Simulation summary

At the r2SCAN+rVV10 level, antipolar orthorhombic (Pbca) Hf0.5Zr0.5O2 with Mn on 6.25% of the cation sites and compensating vacancies on 3.12% of the O sites (stress-free, one quasi-random Hf15Zr15Mn2O62 cell) shows a mean atomic charge of Mn from Bader analysis of 1.51 e, a mean atomic charge of Hf from Bader analysis of 2.72 e, a mean atomic charge of Zr from Bader analysis of 2.69 e and a mean atomic charge of O from Bader analysis of -1.36 e. According to rev-vdW-DF2, the Langmuir–Hinshelwood reaction H2O* + Cl* → HCl* + OH* on the Si termination of PtSi(011) (axis convention b < a < c) (remark: this method missed its lab check; a lower minimum lies just before the saddle; the top lies below the separated reactants or products) has a transition-state energy relative to the separately adsorbed reactants of 0.29 eV. According to PBE0-D3(BJ)//ωB97X-D3(BJ), the gas-phase dissociation PCl2(OSiMe3) → PCl(OSiMe3) + Cl (remark: not checked against measurements) has an energy required to break the bond at T = 0 K of 3.49 eV. According to HSE06 (partly with r2SCAN force constants) + T-matrix and Boltzmann transport, Cl on As's site in zinc-blende GaAs [F-43m] (neutral, Cl relaxed off the site) (remark: the same calculation in r2SCAN missed its lab check; rough, as an atom is too loosely held to be harmonic) has a defect density required to reduce the lattice thermal conductivity by 10% at 300 K of 1.8e+18 cm^-3 and a defect density required to reduce the lattice thermal conductivity by 50% at 300 K of 2.9e+19 cm^-3. At the ωB97X-D3(BJ) level, gaseous SiF(NMe2) (name: (dimethylamido)fluorosilicon) shows an interatomic distance d(Si-F) of 1.631 Å, an interatomic distance d(Si-N) of 1.704 Å and a F–Si–N angle of 100 deg. At the r2SCAN+rVV10 level, a short-circuited Al(001)/KNbO3(001)/Al(001) capacitor with a tetragonal P4mm film (16 cation planes thick, ending in NbO2 below and KO above, fcc Al strained to fit the film, abrupt single-domain model, polarized toward the top interface) (remark: not checked against measurements; an electrode reconstructed; sensitive to the k-mesh; carriers spilled into the film in r2SCAN+rVV10, so barriers and fields reflect a pinned band edge, not the interface) shows a normal component of the electric field within the film (negative if directed against the polarisation) of 0.3 MV/cm. At the LC-ωPBE-D3(BJ)/SMD//B3LYP-D4 level, the aqueous cleavage of the Si-Ge bond of Si(SiH3)2(OH)-GeH3 (a cluster model of SiGe) by water (3 further explicit waters, in pure water, direct path with no adduct) (remark: this method missed its lab check; the change with temperature is unreliable; ωB97M-V's barriers for Ge and SiGe are far above those from measured etch rates) shows a log10 of the Eyring rate constant per bond (s⁻¹) in pure water at 80 °C of -1.9 and a log10 of the Eyring rate constant per bond (s⁻¹) in pure water at 160 °C of -0.7. According to ωB97M-V//r2SCAN+rVV10 with a CCSD(T) cluster correction, the etch step (*N)2(*NH)Si(NH2) + HF(g) + NH3(g) → (*N)2SiF(NH2)···*NH2 + NH3(g) (HF adding across the Si-N back bond (to *NH), with NH3 as the proton's relay) on β-Si3N4(0001) with 6.0 NH2 and 6.0 NH per nm² (1.50 nm² cell) (remark: r2SCAN+rVV10 missed its lab check on barriers; a lower path may exist) has a forward activation barrier starting from the adsorbed reactant of 1.68 eV, an energy of the TS referenced to the separated reactants of 0.62 eV, a reverse activation barrier relative to an intermediate of 0.88 eV and a max_(i<j) (E_j − E_i) along the reaction path, including desorption of 1.68 eV. At the PBE0-D3(BJ)//ωB97X-D3(BJ) level, the unimolecular gas-phase decomposition of W(CO)3(N2) to W(CO)2(N2) + CO (remark: not checked against measurements) shows an energy required to break the bond at T = 0 K of 2.60 eV. At the r2SCAN+rVV10 level, the band of the antisymmetric C-H stretch of CH3 bonded to N (mixed with the symmetric C-H stretch of CH3 bonded to C; 7 modes per cell) at the reacting site after the step O-H* + Hf(NEtMe)4 → O-Hf(NEtMe)3* + HNEtMe on a-SiO2 terminated by OH at an areal density of 4.1 nm⁻² (A_cell = 1.5 nm²) (remark: not checked against measurements; one small patch, and a learned potential made the glass; the product may have lower forms) shows an integrated IR absorption intensity per cell, polarised along the surface normal of 24 km/mol. According to rev-vdW-DF2, the band of the Mo-Cl stretch of Cl bonded to Mo (one mode per cell) at the reacting site after the step N-H* + MoO2Cl2 → N-MoO2Cl* + HCl on AlN(10-10) surface with each top-layer Al capped by one NH2 and each top-layer N by one H (A_cell = 0.9 nm²) (remark: not checked against measurements; the product may have lower forms; less sure, as it couples to atoms that were held) has an integrated IR absorption intensity per cell, polarised along the surface normal of 7.0 km/mol. According to ωB97X-D3(BJ), the TS for the gas-phase reaction of SiCl(CH3)3 with Si(NH2)3 to give Si(CH3)3 and SiCl(NH2)3 (doublet path; second reactant: a molecular model of a K centre, which is a threefold Si with an unpaired electron; surface modeled: silicon nitride) has a Si-Cl distance (breaking bond) of 2.53 Å, a Mayer bond order of the scissile silicon–chlorine bond of 0.48, a length of the developing silicon–chlorine bond of 2.51 Å and a MBO(Si···Cl) for the bond being formed of 0.44. According to PBEsol + defect scattering theory, Fe_Si in MoSi2 (molybdenum disilicide) [I4/mmm, #139] (remark: not checked against measurements; only the initial slope, as a whole at.% may add far less; may not be converged with the cell's size; the functionals differ widely) has an isotropic average of the dilute-limit defect resistivity per at.% of 36.2 μΩ cm per at.%. According to ωB97X-D3(BJ), gaseous GeH(NMe2) (name: (dimethylamido)hydridogermanium) has a zero point energy (ZPE) of 2.449 eV. At the rev-vdW-DF2//r2SCAN+rVV10 level, the reaction SiH2Cl2(g) → SiHCl2* + H* (dissociative adsorption; SiHCl2 goes to the Ge atom and H to the Si atom) at two bonded surface atoms (bare Si and bare Ge) on otherwise hydrogen-terminated Si(110) surface (lateral cell area of 1.25 nm²) (remark: not checked against measurements) shows an adsorption energy before reaction (negative if bound) of -0.38 eV and an energy of reaction, from isolated reactants to product of -1.89 eV. At the DFT-HSE06 level, wurtzite GaN containing 25 at.% gadolinium relative to total cations (stress-free, Ga36Gd12N48 SQS supercell, one configuration) (remark: this method missed its lab check; 4f levels left out) shows a theoretical energy band gap (counting any defect levels) of 2.90 eV. At the r2SCAN+rVV10 level, the etch step (*Si)3SiCl + H2O(g) → (*Si)2SiCl(OH) + *SiH (H2O breaking the Si-Si back bond) on H/Si(111) at a coverage of one H on every top-layer Si atom (1.15 nm² slab model) (remark: its k-points omit Γ, so the gap may be too wide) shows a highest occupied orbital energy of the initial slab on the absolute vacuum scale of -5.26 eV and an E_LUMO (slab, before reaction, vs. vacuum) of -3.83 eV. At the harmonic transition-state theory on r2SCAN+rVV10//rev-vdW-DF2 level, the reaction SiHCl3* → SiHCl2* + Cl* on Co(0001) (remark: the same calculation in rev-vdW-DF2 missed its lab check on barriers; it probably has a faster way to split; the saddle is mainly another motion than the bond's breaking; a reactant or product has no intact minimum; further bonds break past the saddle) shows a log10 k_fwd (s⁻¹) at 200 °C of 9.0, a log10 k_fwd (s⁻¹) at 300 °C of 9.6, a log10 k_fwd (s⁻¹) at 400 °C of 10.0 and a common logarithm of the reaction probability per molecule striking the surface from the gas at 300 °C of -2.1. According to DFT-PBEsol, wurtzite AlN containing 41.7 at.% indium relative to total cations (stress-free, Al28In20N48 SQS supercell, one configuration) (remark: the same calculation in r2SCAN+rVV10 missed its lab check) has a thickness-mode electromechanical coupling coefficient kt² of 5.0 %. At the CCSD(T)//ωB97X-D3(BJ) level, the Cl⁻ + MoBr3⁺ ion-pair channel of gas-phase MoClBr3 under electron impact (remark: not checked against measurements; some of this molecule's thresholds have a large triples correction) shows a 0 K thermochemical limit for the reaction of 8.52 eV. According to PBE0-D3(BJ)/SMD//B3LYP-D4, the aqueous cleavage of the Si-C bond of Si(OH)3-CH2Cl (a cluster model of a low-k film, as made or after a plasma) by F⁻ (3 extra explicit H2O, [etchant] = 1 M, associative pathway) (remark: this method missed its lab check) has a ΔG‡ at 25 °C (maximum rise in G from the reactants or any prior minimum) of 126.0 kJ/mol and a log₁₀(k_TST/s⁻¹) per bond (25 °C, [etchant] = 1 M) of -9.3. At the DFT-r2SCAN level, a freestanding [010]-oriented nanowire, 0.47 nm in diameter, of Ni2Si (dinickel silicide) [Pnma, #62] (Ni4Si2 per period, 6 atoms in total) (remark: not checked against measurements) shows an excess energy with respect to bulk at 0 K of 1.353 eV atom⁻¹ and an energy relative to bulk, normalised to the nominal surface area (T = 0 K) of 2.39 J/m². At the B2GP-PLYP-D3(BJ)//ωB97X-D3(BJ) level, gaseous YCp3 (name: tris(cyclopentadienyl)yttrium) (remark: not checked against measurements; more diffuse functions might bind the anion more) shows an EA_adiab of 0.32 eV and a VDE (anion) of 0.25 eV. According to ωB97M-V/C-PCM//B3LYP-D4 with no outer waters, the aqueous half-reaction [MoOF3(H2O)2] + H⁺ + e⁻ ⇌ [MoF3(OH)(H2O)2] (remark: the same calculation in ωB97M-V/SMD missed its lab check) has an E° vs SHE of -0.17 V. According to r2SCAN-D4//ωB97X-D3(BJ), dissociative electron attachment to gas-phase Rh(NH2)2 producing Rh(NH2)⁻ and NH2 (remark: not checked against measurements) has a 0 K thermochemical limit for the reaction of 2.04 eV. At the DFT-PBEsol level, anatase TiO2 with 4 La for Ti and 2 O vacancies in 8 formula units (lowest arrangement found, stress-free, space group P21/c) (remark: not checked against measurements; the anatase cell is probably only metastable; the anatase cell is partly reconstructed) shows a lowest zone-center optical phonon frequency of the 22-atom cell without LO-TO splitting of 32 cm^-1 and a highest Γ-point optical phonon frequency (22-atom cell, without LO-TO splitting) of 873 cm^-1. At the ωB97M-V//ωB97X-D3(BJ) level, the gas-phase dissociative electron attachment e⁻ + Sn(iPr)(NMe2) → Sn(iPr) + NMe2⁻ (remark: not checked against measurements) shows a 0 K thermochemical limit for the reaction of 2.22 eV. At the DFT-PBEsol level, interstitial H diffusion in MgO (magnesia) (path: the lowest for long-range travel, charge -1) (remark: not checked against measurements) shows a migration barrier of 0.84 eV, a ΔV_m (> 0 if the migration barrier rises under compression) of 3.3 Å^3, a dE_m/dε for in-plane biaxial strain, (001) plane (ε > 0 in tension, min. over orientations) of -206 meV/%, a maximum ∂E_m/∂ε_biax over orientations, (001) plane, tensile strain positive of 37 meV/%, a min. dE_m/dε over orientations (uniaxial stress ∥ [110], tensile ε > 0) of -143 meV/% and a maximum strain derivative of the migration barrier over orientations, uniaxial stress along [110] (tensile strain positive) of 17 meV/%. At the optB88-vdW//r2SCAN+rVV10 level, the reaction Mo(cht)(CO)3 → Mo(cht)(CO)2* + CO* (Mo(cht)(CO)3 = tricarbonyl(cycloheptatriene)molybdenum) at a full inhibitor layer of aniline (bound by aniline → C6H6N* + ½ H2; 2.6 per nm²) on clean Mo(110) surface (slab cell with a surface area of 1.54 nm²) (remark: not checked against measurements) shows an E(adsorbed products) − E(separated reactants) of -0.24 eV. According to r2SCAN-D4//ωB97X-D3(BJ), the gas-phase dissociative ionization e⁻ + SnMe3(CH2Ph) → SnMe2(CH2Ph)⁺ + CH3 + 2 e⁻ (remark: not checked against measurements) has a 0 K thermochemical limit for the reaction of 8.74 eV. According to HSE06 ΔSCF, a Si atom (bonded to 2 Si at 2.36 to 2.37 Å and 2 Ge at 2.40 Å; 7.4 Å into the Si0.5Ge0.5 from the Si0.5Ge0.5/SiO2 interface at the channel's lower face) in a stack of HfO2/SiO2 on strained Si0.5Ge0.5(001) lattice-matched in plane to Si (remark: atoms' shifts narrowly missed their lab check; one small model of the interface; the alloy is an ordered stand-in; the frozen core made Si's shifts 12% too large in test molecules) has a core-level shift (CLS) of Si 2p from its mean binding energy at interior sites of the Si0.5Ge0.5 of 0.07 eV. At the r2SCAN with HSE06 band edges level, Au_Si in Si2ON2 (disilicon dinitride oxide) [Cmc21, #36] (remark: such peaks were too low in GaN) shows a vertical emission energy for radiative hole capture by the -2 state of 2.69 eV.